First-principles data

crystal; space group; system; method; remark; result
interstitially incorporated Ru in amorphous Ga2O3; -; charge +1, Fermi level at the gap centre, ⟨lowest-energy site⟩ averaged over the simulation cells; r2SCAN+rVV10 on r2SCAN geometries; "not checked against measurements; a learned potential made the glass; an electronic state is unsure"; "solution energy relative to bulk Ru 1.21 eV; solution energy referenced to the isolated Ru atom -5.46 eV"
isolated Zn⁰–Tl⁰ atom pair; -; state: lowest found, energy reference: free atoms; scalar-relativistic MP2; "not checked against measurements; lacks spin-orbit coupling, which matters here"; "pair interaction energy at an interatomic distance of 1.8 Å 6.137 eV; pair interaction energy at an interatomic distance of 2 Å 2.546 eV; pair interaction energy at an interatomic distance of 2.2 Å 0.944 eV; pair interaction energy at an interatomic distance of 2.4 Å 0.212 eV; pair interaction energy at an interatomic distance of 2.6 Å -0.117 eV"
alpha-Al2O3; R-3c; Zr on Al's site, charge -1, spin 1, about C3 symmetry, nucleus: Al with 6 O at 1.81 to 1.99 Å, 3.63 Å from the atom with the most spin, mean of 3 alike; PBEsol on HSE06 geometries; -; "²⁷Al C_Q -4.16 MHz; local spin population from Voronoi analysis 0.005 electrons"
α-cristobalite SiO2(101) with 4.9 single Si-OH groups per nm²; -; "reaction O-SiMe3* + NH2 → O-SiMe2(CH2)* + NH3 (hydrogen abstraction by a radical; following O-H* + SiMe3(NMe2) → O-SiMe3* + HNMe2; the grafted Si is bonded to one O of the surface), surface supercell of 1.63 nm²"; r2SCAN+rVV10; not checked against measurements; "precursor-state adsorption energy before reaction (negative = bound) -0.50 eV; reaction energy with both reactants and products at infinite separation -0.36 eV; ΔE_rxn from the separated reactants to the adsorbed products, prior to desorption -0.52 eV; energy cost of desorbing the gaseous product from the surface 0.16 eV"
dimerized Si(100)-(2×1) with one terminal Si-F bond per dimer atom; -; "etch step (*O)(*Si)(*SiF)SiF + HF(g) → (*O)(*Si)SiF2 + *SiHF (HF breaking the Si-Si dimer bond; O inserted in one of its back bonds), in-plane cell area of 1.18 nm²"; RPBE//r2SCAN+rVV10; not checked against measurements; "adsorption energy of the pre-reaction complex (negative if exothermic) 0.02 eV; energy of the product state with respect to the non-interacting reactants -1.28 eV"
single Ru atom adsorbed on Ta(110) at a biaxial strain of −1.5%; -; -; transition-state theory on r2SCAN+rVV10; not checked against measurements; "per-path rate constant for hopping in the lowest-barrier direction at 25 °C 20 s⁻¹; per-path rate constant for hopping in the lowest-barrier direction at 100 °C 3200 s⁻¹; per-path rate constant for hopping in the lowest-barrier direction at 250 °C 1e+06 s⁻¹; per-path rate constant for hopping in the lowest-barrier direction at 400 °C 2.5e+07 s⁻¹"
adsorbed Al(N(CH3)2)2[MeC(NMe)2] on the aluminum/scandium-terminated (111) surface of Al3Sc; -; Me-amd: N,N'-dimethylacetamidinate; r2SCAN+rVV10//rev-vdW-DF2; the same calculation in rev-vdW-DF2 missed its lab check on binding energies; "harmonic Gibbs free energy of adsorption at 10 Pa and 200 °C -0.20 eV; harmonic Gibbs free energy of adsorption at 10 Pa and 300 °C 0.14 eV; harmonic Gibbs free energy of adsorption at 10 Pa and 400 °C 0.49 eV"
NH2/NH-terminated amorphous Si3N4 (4.3 NH2/nm², 4.3 NH/nm²); -; "reaction [C4H7O]H* + RuO4 → [C4H7O]ORuO2(OH)* at a full inhibitor layer of butanal (bound by butanal → C4H8O*; 0.9 per nm²), cell footprint 1.16 nm², gas pressure set to 10 Pa"; transition-state theory on HSE06-D3(BJ)//r2SCAN+rVV10; "not checked against measurements; its edge-sharing tetrahedra may be unusually reactive; its electronic state is in doubt; one patch of a glass that a learned potential made; the slab has a lower form; with estimated vibrations"; "Arrhenius E_a of the reaction from the adsorbed state at 250 °C 0.53 eV; log10(k/s⁻¹) from the adsorbed state at 250 °C 7.6; log10(k_−1/s⁻¹) for the reverse step at 250 °C -12.6; log10 of the reaction probability per impingement at T = 250 °C -1.9"
bimolecular gas-phase exchange Rh(CH2CHCH2)(CO)2 + SiH2Cl2 → RhCl(CO)2 + SiH2ClCH2CHCH2; -; -; PW6B95-D3(BJ)//ωB97X-D3(BJ); not checked against measurements; relative enthalpy ΔH of the singlet TS in step 2 of 2 at 298 K (separated reactants as zero) 90.7 kJ mol⁻¹
(001) surface of hydroxylated monoclinic HfO2, 7.6 bridging OH groups per nm², following adsorption of 7.6 HF per nm²; -; cell area 1.05 nm²; r2SCAN+rVV10; a rebuilt layer, which a real surface needn't reach; "avg. Bader partial charge, added H on 1 O 0.63 e; ⟨d(H–O)⟩ for added H bonded to 1 O 0.976 Å"
tBuNH2 adsorbed on Ru(0001), with a full layer of H in fcc hollows; -; molecularly adsorbed at 0.99 per nm²; r2SCAN+rVV10; not checked against measurements; E_ads (negative for stable adsorption) -0.59 eV
bare W(110); -; "reaction MeSH → CH3S* + H* (by C-H scission; MeSH = methanethiol), 1.13 nm² cell"; r2SCAN+rVV10; -; "C–H separation at the saddle point for the bond that breaks 1.41 Å; lower bound on the imaginary frequency of the transition state 1088 cm^-1"
GaP (gallium(III) phosphide); F-43m, no. 216; magnesium on a gallium site at a coherent twin boundary (CTB) on (111), ortho-twin, in the -1 charge state; r2SCAN (VASP); -; "net atomic charge of Mg from Bader analysis, site nearest the fault plane 1.6 e; d_min(Mg–P) at the site closest to the fault plane 2.465 Å; off-center displacement of Mg at the site closest to the fault plane 0.01 Å; Bader charge on Mg in the bulk-like region far from the fault 1.6 e; d_min(Mg–P) far from the fault 2.461 Å; off-site shift Δr(Mg) at a site remote from the fault 0.01 Å"
perovskite LaAlO3; -; stress-free, space group Imma, pseudocubic axes a ≤ b ≤ c; DFT (PBEsol); the same calculation in PBEsol on the r2SCAN+rVV10 structure missed its lab check; "electronic contribution to the permittivity along a 4.72; high-frequency relative permittivity ε_∞ in the b direction 4.79; ε^∞_cc 4.79"
amorphous In-Ga-Zn-O (In:Ga:Zn = 5:1:3); -; "O atom (bonded to 3 In; 3.03 Å from the defect) at an O vacancy holding one H (charge +1; as H on metal; the missing O was bonded to 3 In and 1 Zn; nearest metals In at 2.0 Å, In at 2.4 Å, In at 2.5 Å, Zn at 2.9 Å and In at 3.4 Å)"; LAK on r2SCAN geometries; "such values missed their lab check; a learned potential made the glass; the structure isn't a minimum in HSE06"; ¹⁷O NMR quadrupolar coupling parameter C_Q 4.34 MHz
a-In-Ga-O (cation ratio In:Ga = 1:1); -; "O atom (neighbours Ga at 1.87 Å (which has 5 O), Ga at 1.89 Å (5 O), In at 2.07 Å (5 O); 3.64 Å from the defect) at an O vacancy (charge +2; the missing O was bonded to 3 In; nearest metals In at 1.9 Å, In at 2.3 Å, In at 2.4 Å, In at 3.1 Å and Ga at 3.2 Å)"; DFT (r2SCAN); "such values missed their lab check; a learned potential made the glass"; "¹⁷O NMR quadrupolar coupling parameter C_Q 4.20 MHz; EFG asymmetry parameter η 0.34"
surface obtained by adsorbing 12.0 HBr per nm² on bare a-InGaZnO4; -; removal of one surface atom as InBr3(g), cell area 1.16 nm²; RPBE//r2SCAN+rVV10; "not checked against measurements; a rebuilt layer, which a real surface needn't reach; an upper bound; one patch of a glass that a learned potential made"; lowest-energy removal cost among the sites examined, any ligands taken off the surface 1.11 eV
the reaction Co(CH3C(O)CHC(CH2)O)* → Co* + CH3C(O)CHC(CH2)O* on Co(0001); -; -; RPBE//rev-vdW-DF2; this method puts whole depositions too far uphill; reaction energy at infinite separation of the adsorbed species 0.35 eV
wurtzite aluminium nitride; P6_3mc, no. 186; Cr_i migration, path: the lowest for long-range travel within one plane, charge +3; DFT (r2SCAN); "a rival form or path lies close; not checked against measurements"; activation volume for migration (positive when the barrier increases with pressure) 4.0 Å³
the aqueous cleavage of the Si-O bond of Si(OH)2(O⁻)-OSiH3 (a cluster model of SiO2 in an alkali) by OH⁻; -; 3 further explicit waters, etchant at 1 mol/L, associative path; DLPNO-CCSD(T)/CBS//B3LYP-D4 plus ωB97M-V/SMD solvation; "this method missed its lab check; continuum solvation is poor at so high a charge"; "ΔG‡ at 25 °C (maximum rise in G from the reactants or any prior minimum) 61.3 kJ mol⁻¹; common logarithm of the transition-state theory (TST) rate per bond per second in 1 molar etchant at 25 °C 2.1"
MoAl4; Cm; r2SCAN structure, axes c < a < b; hybrid DFT (HSE06); -; ρλ (constant λ, from direction-averaged σ) 37.5 ×10⁻¹⁶ Ω m²
CH2NCH adsorbed on Si-terminated tetragonal WSi2(112); -; -; rev-vdW-DF2; -; "shortest C–Si bond length between adsorbate and surface 1.91 Å; shortest N–Si bond length between adsorbate and surface 1.87 Å; C–H bond distance in the adsorbate 1.10 Å; max. C-N bond length (adsorbate) 1.47 Å"
centrosymmetric orthorhombic (Pbcn) HfO2 with Mg dopants on 3.12% of the metal sites and dopant-compensating vacancies on 1.56% of the O sites; -; film constrained in plane to the (001) net of the polar phase, biaxially strained by -2%, own lowest-energy orientation, alloy modeled by one Hf31MgO63 SQS; r2SCAN+rVV10; -; "volume per cation 35.95 Å³; (σ_xx + σ_yy)/2 with z along the plane normal, tensile positive -3.0 GPa"
GaAs (gallium(III) arsenide); F-43m, no. 216; ordered alloy with carbon at a site fraction x = 1/8 on the gallium sublattice, neutral Ga7CAs8 supercell, space group F-43m, (111)[11-2] shear, all other stress components relaxed; DFT (r2SCAN); -; "ε_⊥ (normal to the slip plane) at shear strain γ = 21% 0.3 %; ε_⊥ (normal to the slip plane) at shear strain γ = 24.5% 0.1 %; ε_⊥ (normal to the slip plane) at shear strain γ = 28% -0.1 %; ε_⊥ (normal to the slip plane) at shear strain γ = 31.5% -0.4 %; ε_⊥ (normal to the slip plane) at shear strain γ = 35% -0.9 %"